Simulation summary

formula, symmetry, case, functional, change in total relaxation volume on association of the two defects [Å³], largest shift in position of any host atom [angstrom], F Bader charge [e], minimum F-Al distance [angstrom], displacement of F from the ideal lattice site [angstrom], H Bader charge [e]
Al, Fm3̄m, "defect pair of interstitial hydrogen and off-center fluorine substituting for aluminum, 108-site supercell, 2.15 Å apart, sharing 1 host neighbour, F beside 3 Al, H beside 3 Al", DFT-r2SCAN, -0.5, 0.19, -1.04, 1.93, 1.61, -0.99